Formula  Symmetry  Case  experiment  Method  Remark  Result
Zn3Hg3Se3Te2S  #157  -  -  r²SCAN+D3(BJ)  -  B_0 55 GPa
Sn2RuPdLa  #119  (100) slab, 4.5 Å thick film  -  PET-MAD-S 1.6 (machine-learned potential)  -  surface energy 0.94 J/m^2
Ti2GeSi3  #5  neutral vacancy on the Ti sublattice (next to 3 Ge and 7 Si), periodic cell with 36 atoms  -  PBE  -  mean radial shift ⟨Δr⟩ of the defect's first neighbours (negative if inward) -0.046 Å; maximum atomic displacement in the host lattice 0.145 Å
RbAgHfTe3  P21/m  (010) surface, 8.3 Å film  -  PBEsol  -  calculated E_g^dir 1.233 eV
GeSb2Se2Te2  #166  Bi replacing Se, on 1 of 8 sublattice sites  -  PBEsol  -  substitutional energy 0.71 eV
Co2FeMn  #44  (010) slab, 4.0 Å thick film  -  PBEsol  -  net magnetic moment μ 2.49 μ_B/atom
cubic BaCl2  Fm-3m  (111) surface, 12.8 Å film  -  LDA  doubtful: it includes the strain energy of another functional's geometry  surface energy 0.33 J/m^2
GaInP2  #156  (11-20) slab, 6.0 Å thick film  -  PBEsol  -  ionization potential (IP) 5.54 eV
SnMg2Li  #8  (010) slab, 5.0 Å thick film  -  LDA  -  mean NN distance 2.910 Å; extent of the slab's atomic coordinates along the surface normal 3.308 Å; minimum atomic pair distance r_min 2.842 Å
RuWO4  #65  (100) slab, 13.5 Å thick film  -  PBE  doubtful: it includes the strain energy of another functional's geometry  surface energy 1.21 J/m^2
SrAg2  Imma  neutral Sr vacancy, 24-atom cell  -  PBEsol  -  density of states N(E) averaged over approximately E_F ± 0.4 eV 0.350 states/eV per atom
alpha-chromic oxide  -  -  band gap 3.3 eV (crystalline)  rSCAN  -  calculated largest energy gap near the Fermi level 2.464 eV; calculated HOMO-LUMO gap 2.464 eV
Cu2AgLi2Cl5  #12  -  -  PBE  -  v_t (polycrystal) 1.404 km s⁻¹; θ_D from the mean sound velocity 168.4 K
GeSi2N4  #11  (010) slab, 7.5 Å thick film  -  PBE  -  ionization potential (IP) 5.82 eV
magnesium antimonate  #136  neutral vacancy on the O sublattice (site 2 of 2), vs. pure elements, 36 atoms/cell  -  revTPSS  doubtful: it includes the strain energy of another functional's geometry  formation enthalpy 3.79 eV
SiGe  #15  (001) slab, 13.9-Å-thick slab passivated with hydrogen  -  r2SCAN  -  ionization potential (IP) 4.87 eV
Ru2NbTi  #123  Au replacing Ru, on 1 of 16 sublattice sites  -  r2SCAN  doubtful  density of states N(E) averaged over approximately E_F ± 0.4 eV 0.699 states/eV per atom
W2Mo  Fmmm  (010) surface, 6.7 Å film  -  PBEsol  -  density of states N(E) averaged over approximately E_F ± 0.2 eV 0.883 states/eV per atom
In2GaAs3  I-4m2  -  -  PBEsol  -  mean atomic volume 26.3 A^3/atom
Ti3CN2  P-3m1  neutral H interstitial, 48-atom cell  -  PBEsol  -  maximum atomic displacement in the host lattice 0.102 Å
HfSeTe  #156  freestanding sheet, 3-layer-thick film  -  PBE+D3(BJ)  -  cleaving energy 0.48 J/m^2
Ti2ZrHfO8  #3  Ta replacing Ti (site 2 of 2), on 1 of 4 sublattice sites  -  PBEsol  -  total magnetization of the cell 0.999 μB; largest on-site spin moment 0.297 μB
TaVO4  #119  -  -  AM05  doubtful  density of states N(E) averaged over approximately E_F ± 0.4 eV 0.485 states/eV per atom; spin polarization P close to the Fermi level 90.16 %
CoNiB  Ima2  Mn substituting for Co, 25% Mn  -  PBEsol  -  density of states N(E) averaged over approximately E_F ± 0.4 eV 0.902 states/eV per atom; spin polarization P close to the Fermi level -18.64 %; total magnetization of the cell 4.275 μB; largest on-site spin moment 2.250 μB
PdFeMnSi  #216  -  -  AM05  -  density of states N(E) averaged over approximately E_F ± 0.4 eV 0.523 states/eV per atom; spin polarization P close to the Fermi level 35.46 %; largest on-site spin moment 3.110 μB
TaAsO5  Pnma  -  -  PBE  -  mean atomic volume 16.3 A^3/atom
TiMgSnTe4  -  neutral Sn on the Mg site in a sheet, periodic cell with 28 atoms  -  PBE  -  density of states N(E) averaged over approximately E_F ± 0.4 eV 0.547 states/eV per atom; spin polarization P close to the Fermi level 35.32 %; total magnetization of the cell 2.119 μB; largest on-site spin moment 0.474 μB
Mo2W  #69  (010) slab, 8.9 Å thick film  -  r2SCAN  -  vacuum work function 4.73 eV
PtSnS4  #10  -  -  PBE+D3(BJ)  -  electron effective mass m* 0.47 m₀
α-cristobalite-like carbon dioxide  #92  -  -  PBE+D4  doubtful: it includes the strain energy of another functional's geometry  formation energy per atom -0.89 eV/atom
silver tetrafluoroaurate  #140  neutral Ag on the Au site, vs. pure elements, 24 atoms/cell  -  SevenNet-l3i5 (machine-learned potential)  -  formation enthalpy 0.08 eV
TaNbN2  P321  -  -  r2SCAN  -  density of states N(E) averaged over approximately E_F ± 0.4 eV 0.116 states/eV per atom